crystal; case; functional; remark; result
monoclinic (P21/c) Hf0.5Zr0.5O2 where Al and Ge occupy 6.25% and 3.12% of the cation sites and compensating vacancies occupy 1.56% of the O sites; stress-free, one quasi-random Zr15Hf14Al2GeO63 cell; DFT-LDA; not checked against measurements; ε_∞ (mean) 5.01
α-quartz SiO2(0001) with initially 9.7 Q2 silanols (OH groups) per nm², after 2.8 HF per nm² have adsorbed; 1.44 nm² cell; r2SCAN+rVV10; -; "⟨q_Bader⟩ before modification, lifted surface O bonded to 1 added H -1.48 e; mean Bader charge on the modified surface, lifted O bonded to 1 added H -1.21 e"
amorphous Al2O3 surface with OH at an areal density of 7.2 nm⁻²; O atom (bonded to C, and to Al of the surface) of intact adsorbed CoCp(CO)2, coverage 0.90 per nm²; r2SCAN+rVV10; "one small patch, and a learned potential made the glass; the surface is metastable, as it has a lower form"; "d(O–C) 1.16 Å; O–Al(surf) bond length 2.22 Å; height above the topmost non-hydrogen atom of the adsorbate-free surface 0.0 Å"
Ru(0001) with one fcc-bound H atom per top-layer Ru atom; "surface Ru atom (bonded to 2 H and 9 Ru, and to Cl of the adsorbate; level with the adsorbate-free surface's top heavy atom) beside reacted ClF3 (split into ClF2 (on Ru) and F (on Ru)), coverage 0.99 per nm²"; r2SCAN on r2SCAN+rVV10 geometries; other products may be lower; "net Bader charge of the ruthenium atom in the ground state 0.23 e; Bader charge on Ru in the core-hole state, including the charge of the hole -0.08 e"
Ge-Si hydrolysis step in acidic wet etching of SiGe (modeled by the GeH2(SiH3)-SiH3 cluster) with aqueous H3O⁺; 3 further explicit waters, etchant at 1 mol/L, direct path with no adduct; ωB97M-V/SMD//B3LYP-D4; this method missed its lab check; "ΔE_el(separated reactants → reactant complex) -21.0 kJ mol⁻¹; electronic energy of the transition state relative to the separated reactants (Ge-O forms, Ge-Si breaks and 2 H transfers) 152.9 kJ/mol; electronic energy of the product complex relative to the isolated reactants -17.6 kJ mol⁻¹"
thermal (plasma-free) ALD of Mo on Mo(110), MoBr4 + HCOOH chemistry; doses: 10 Pa for 2 s then 100 Pa for 10 s, with 5 s purges; a mean-field microkinetic model on optB88-vdW//rev-vdW-DF2 (worse than guessing on published processes); "this model missed its lab check; no growth of Mo, with solid MoBr2 favoured; that may be false, as this functional puts deposition too far uphill"; "net Mo atom uptake per ALD cycle at 100 °C 0.00 atoms/nm²; net Mo atom uptake per ALD cycle at 200 °C 0.00 atoms/nm²; net Mo atom uptake per ALD cycle at 300 °C 0.00 atoms/nm²"
Sr–La pair (neutral atoms, isolated); lowest electronic state found, relative to the separate atoms; scalar-relativistic CCSD(T); not checked against measurements; "potential energy of interaction with the atoms 1 Å apart 273.5 eV; potential energy of interaction with the atoms 1.1 Å apart 189.0 eV; potential energy of interaction with the atoms 1.2 Å apart 131.6 eV; potential energy of interaction with the atoms 1.3 Å apart 92.37 eV; potential energy of interaction with the atoms 1.4 Å apart 64.97 eV; potential energy of interaction with the atoms 1.5 Å apart 46.04 eV"
InAs (F-43m) with Ge on 1.56% of the In sites (2.8×10²⁰ cm⁻³); periodic array of neutral dopants, at the undoped r2SCAN+rVV10 lattice, no spin-orbit coupling; TASK on r2SCAN geometries; "the same calculation in HSE06 missed its lab check; the sampled k-points may miss some valleys"; "absorption-edge upshift ΔE (undoped host + jellium, same electron concentration n) 1.221 eV; conductivity effective mass of the undoped host with an equal electron concentration in jellium 0.255 m0; unscreened free-carrier plasma energy of the undoped crystal with as many electrons and a uniform neutralising background 1.23 eV"